- cubic WLi₂O₄ [Fd-3m], vanadium substituting for W, 1 in 4: PBEsol lattice parameter along the a axis 8.383 Å, mean dopant–neighbour distance over the 4 closest atoms 1.721 Å, lattice volume change on a per-atom basis -1.920 %
- monoclinic InSc₃Y₂N₆ [Pm], neutral missing N atom (v_N) (site 6 of 6), 36-atom cell, from the pure elements: PBE energy of formation 2.88 eV
- orthorhombic NiCoGeSi(010) surface [Pmn2₁], 10.6 Å film: PBE work function 4.69 eV
- trigonal Zn₄CdMgO₆ [P3m1]: PBEsol bulk elastic modulus 131 GPa